{"compound": "Zr-Rh-Zn-In compound ZrRhZnIn", "space_group": "F-43m", "system": "V_{Zn}[0] center, 32-atom cell, from the pure elements", "method": "r2SCAN", "defect formation enthalpy ΔHf [eV]": 0.29}
{"compound": "Sr2AgGeSi2", "space_group": "Fmmm", "system": "Al substituting for Si, 1 in 8", "method": "PBEsol", "substitution energy E_sub [eV]": 0.50}
{"compound": "yttrium cobalt phosphide YCo₂P₂", "space_group": "P4/nmm", "method": "HSE06", "net magnetization [μ_B/atom]": 0.19}
{"compound": "Ta-V-Mn-Os compound TaV₃Mn₂Os₂", "space_group": "I4mm", "method": "PBEsol", "volume per atom [Å^3/atom]": 13.1}
{"compound": "K2TlPO4", "space_group": "Imm2", "method": "r²SCAN+D4", "heat of formation [eV per atom]": -2.16}
{"compound": "Ge5Si7", "space_group": "P2", "system": "neutral Li interstitial, 48-atom cell, Ge-rich", "method": "MACE-MPA-0 (machine-learned potential)", "defect formation enthalpy ΔHf [eV]": 0.04}
{"compound": "NaLiB₁₂C₂", "space_group": "Pm", "method": "HSE12s", "volume per atom [Å^3/atom]": 7.6}
{"compound": "Mo-Rh-Pt compound Mo₂Rh₂Pt₅", "space_group": "C2/m", "system": "(001)-oriented surface, 15.6 Å film", "method": "HSE12s", "calculated band-gap energy [eV]": 0.00}
{"compound": "Pb3SnSe4", "space_group": "I4/mmm", "system": "(100) surface, 9.1 Å film", "method": "HSE06", "calculated smallest direct gap [eV]": 0.858}
{"compound": "WGe2", "space_group": "I4/mmm", "method": "r²SCAN+rVV10", "D(E) averaged from about 0.4 eV below to about 0.4 eV above EF [states/eV per atom]": 0.221}
{"compound": "WNiIrCo", "space_group": "Ama2", "method": "HSE06", "remark": "doubtful", "heat of formation [eV per atom]": -0.10}
{"compound": "Ga₂BN₃", "space_group": "Imm2", "system": "(100)-oriented surface, 4.4 Å film", "method": "r²SCAN+rVV10", "ionisation energy [eV]": 5.57}
{"compound": "CaS2C2O6F6", "space_group": "R-3", "system": "sheet, 2 layers", "method": "HSE06+D3", "calculated band-gap energy [eV]": 8.52}
{"compound": "lead tin mercury telluride Pb₃Sn₂HgTe₆", "space_group": "Pm", "system": "Ga_{Pb} center (site 2 of 3), 1 in 6", "method": "r²SCAN+rVV10", "substitution energy E_sub [eV]": 0.80}
{"compound": "Y₆C₂NTe₃", "system": "(010) thin film, about 11 Å thick ({11-20} on the underlying hexagonal axes), with Se for the outermost Te", "method": "mBEEF", "E_vac − EF [eV]": 3.11}
{"compound": "tin silicide Sn₃Si₂", "space_group": "Imma", "method": "PBEsol", "volume per atom [Å^3/atom]": 28.2}